First-principles data

| Formula | Case | Functional | Remark | ¹⁷O quadrupole coupling constant (C_Q) [MHz] |
|---|---|---|---|---|
| amorphous indium-zinc oxide (1:2 In:Zn) | O atom (bonded to 4 Zn at 1.90 to 1.98 Å), defect-free, quenched sample 5 | LAK on r2SCAN geometries | such values missed their lab check; a learned potential made the glass | 1.82 |